Calculated properties

At the optB88-vdW//r2SCAN+rVV10 level, the reaction O-H* + HfCp(NMe2)3 → O-Hf(C5H5)(NMe2)2* + HNMe2 (HfCp(NMe2)3 = (cyclopentadienyl)tris(dimethylamido)hafnium) at a full inhibitor layer of butyltrihydroxysilane (bound by Si(nBu)(OH)3 + OH* → SiC4H11O3* + H2O; 4.2 per nm²), less one molecule per cell, on a-HfO2 with an OH site density of 6.7 sites/nm² (slab cell with a surface area of 1.19 nm²) (remark: not checked against measurements; a lower path may exist; from a constrained structure, not a true saddle; one patch of a glass that a learned potential made; the reference layer relaxed to a lower form) shows an energy of the transition state with respect to the separated reactants of 3.36 eV, a transition-state energy relative to the adsorbed state of 4.51 eV and a shift of the transition-state energy by the inhibitor, inhibited less uninhibited surface, each at its best site of 5.10 eV.
According to ωB97M-V//r2SCAN+rVV10, the reaction [C4H10O2Si]H* + Ru(EtCp)2 → [C4H10O2Si]Ru(EtCp)* + EtCpH (Ru(EtCp)2 = bis(ethylcyclopentadienyl)ruthenium) at a full inhibitor layer of butyltrihydroxysilane (bound by Si(nBu)(OH)3 + H* → SiC4H11O2* + H2O; 2.8 per nm²) on amorphous SiO2 with 4.1 OH per nm² (1.45 nm² cell) (remark: not checked against measurements; one patch of a glass that a learned potential made; the slab has a lower form) has an energy of the transition state with respect to the separated reactants of 1.26 eV, a transition-state energy relative to the adsorbed state of 2.30 eV, a ΔEr for forming the adsorbed products from the non-interacting reactants of 0.39 eV and an energy of the separated products relative to the separated reactants of 1.85 eV.
At the optB88-vdW//r2SCAN+rVV10 level, the reaction O-H* + Hf(NMe2)4 → O-Hf(NMe2)3* + HNMe2 (Hf(NMe2)4 = tetrakis(dimethylamido)hafnium) at a full inhibitor layer of (dimethylamino)trimethylsilane (bound by SiMe3(NMe2) + H* → SiC3H9* + C2H7N; 2.7 per nm²) on amorphous MoO3 with 4.1 OH per nm² (a model of molybdenum's native oxide) (1.46 nm² cell) (remark: not checked against measurements; a surface atom is drawn up, over an unknown barrier; from a constrained structure, not a true saddle; may be too low, as electrons probably enter the slab's coarsely sampled conduction band; one patch of a glass that a learned potential made; the top may be a constrained point on the way into the layer) shows an energy of the transition state with respect to the separated reactants of -0.28 eV.
At the r2SCAN+rVV10 level, the reaction HfCl4 → HfCl4* (between the inhibitors) at a full inhibitor layer of 3-hexyne (bound by hexyne + H* → C6H11*; 2.7 per nm²) on a-TiO2 with an OH site density of 4.1 sites/nm² (slab cell with a surface area of 1.46 nm²) (remark: not checked against measurements; a lower path may exist; one patch of a glass that a learned potential made; the top may be a constrained point on the way into the layer) shows an energy of the transition state with respect to the separated reactants of -0.28 eV and a transition-state energy relative to the adsorbed state of 1.65 eV.
At the PBE0-D3(BJ) on r2SCAN+rVV10 geometries level, the reaction Si-N + HF → Si-F + H-N of one molecule with one Si-N bond in silicon-rich hydrogenated amorphous silicon nitride (SiN:H) with 13% H (modelled as Si52N56H16) (mean over 3 typical bonds) (remark: barely checked against measurements; the glass is a bond-switching model; probably about 0.2 eV too low, to judge by coupled cluster on molecules; many such bonds gave no path; at some sites the attacked bond doesn't fully break; at some sites a higher saddle may lie on the way) shows a reaction barrier measured from the free molecule and the empty glass of 0.99 eV and an activation barrier ΔE‡ referenced to the molecule's most stable precursor state at the bond of 1.32 eV.
At the r2SCAN+rVV10 level, the reaction RuO4 → RuO4* (in which the surface's Si-N bond parts) at a full inhibitor layer of acetic acid (bound by AcOH + NH2* → C2H3O2* + NH3; 4.3 per nm²), less one molecule per cell, on amorphous Si3N4 surface with 4.3 NH2 nm⁻² and 4.3 NH nm⁻² (slab cell with a surface area of 1.16 nm²) (remark: not checked against measurements; from a constrained structure, not a true saddle; its edge-sharing tetrahedra may be unusually reactive; one patch of a glass that a learned potential made; other bonds change too; the slab has a lower form; the true top may be higher) shows an energy of the transition state with respect to the separated reactants of 1.00 eV, a transition-state energy relative to the adsorbed state of 1.69 eV and a shift of the transition-state energy by the inhibitor, inhibited less uninhibited surface, each at its best site of 0.60 eV.
At the rev-vdW-DF2//r2SCAN+rVV10 level, the reaction Hf(OtBu)4 → Hf(OtBu)3* + OtBu* (Hf(OtBu)4 = tetrakis(tert-butoxo)hafnium) at a full inhibitor layer of trimethoxy(propyl)silane (bound by Si(nPr)(OMe)3 → SiC6H15O3* + ½ H2; 1.9 per nm²) on bare Ru(0001) slab (slab cell with a surface area of 1.57 nm²) (remark: not checked against measurements; from a constrained structure, not a true saddle; the inhibitors move aside, over an unknown barrier) shows an energy of the transition state with respect to the separated reactants of 3.23 eV, a transition-state energy relative to the adsorbed state of 4.06 eV and a shift of the transition-state energy by the inhibitor, inhibited less uninhibited surface, each at its best site of 4.89 eV.
According to r2SCAN+rVV10, the reaction P-O + H2 → P-H + H-O of one molecule with one P-O bond in PSG with a 1:8 P:Si atomic ratio (modeled as Si32P4O74) (averaged over 3 representative bonds) (remark: barely checked against measurements; the glass is a bond-switching model; probably about 0.2 eV too low, to judge by coupled cluster on molecules; the H passes by way of another atom; at some sites a higher saddle may lie on the way) has a reaction barrier measured from the free molecule and the empty glass of 2.30 eV and an activation barrier ΔE‡ referenced to the molecule's most stable precursor state at the bond of 2.32 eV.
At the PBE0-D3(BJ) on r2SCAN+rVV10 geometries level, the reaction B-N + H2 → B-H + H-N of one molecule with one B-N bond in SiBCN (amorphous, 8 at% H, model formula Si28B24N54C8H10) (averaged over 3 representative bonds) (remark: barely checked against measurements; the glass is a bond-switching model; this glass's gap and easiest reactions may be those of defects; probably about 0.2 eV too low, to judge by coupled cluster on molecules; at some sites the attacked bond doesn't fully break) shows a reaction barrier measured from the free molecule and the empty glass of 1.73 eV and an activation barrier ΔE‡ referenced to the molecule's most stable precursor state at the bond of 1.90 eV.
According to PBE0-D3(BJ) on r2SCAN+rVV10 geometries, the reaction Al-O + H2O → Al-OH + H-O of one molecule with one Al-O bond in amorphous Al2O3 (at one 1.72 Å bond picked for a low transition state, with the attacked Al bonded to 4 O, and the leaving O to 3 Al at angles of 127° and 148° to the bond) (remark: barely checked against measurements; a learned potential made the glass; other bonds change too; probably about 0.2 eV too low, to judge by coupled cluster on molecules; the search is unsure in glasses with a metal; the attacked bond doesn't fully break; includes a lasting rearrangement of the glass; a higher saddle may lie on the way) has a reaction barrier measured from the free molecule and the empty glass of -0.38 eV.
According to r2SCAN+rVV10, the reaction [C2H5O]* + HfCp2Me2 → Me* + [C2H5O]Hf(C5H5)2Me (HfCp2Me2 = bis(cyclopentadienyl)dimethylhafnium) at a full inhibitor layer of ethanol (bound by EtOH → C2H5O* + ½ H2; 6.7 per nm²) on bare W(110) slab (slab cell with a surface area of 1.48 nm²) (remark: not checked against measurements; a higher saddle may lie on the way; an inhibitor lifts off the surface, over an unknown barrier; includes a rearrangement of the surface; the top may be a constrained point on the way into the layer) has an energy of the transition state with respect to the separated reactants of 2.18 eV.
According to r2SCAN on r2SCAN+rVV10 geometries, the reaction As-As + H2O → As-OH + H-As of one molecule with one As-As bond in As2Se3 in the amorphous state (at one 2.48 Å bond picked as typical, with the attacked As bonded to 2 Se and 1 As, and the leaving As to 2 Se and 1 As at angles of 87° and 88° to the bond) (remark: barely checked against measurements; a learned potential made the glass; other bonds change too; probably about 0.2 eV too low, to judge by coupled cluster on molecules) has a reaction barrier measured from the free molecule and the empty glass of 1.94 eV and an activation barrier ΔE‡ referenced to the molecule's most stable precursor state at the bond of 2.21 eV.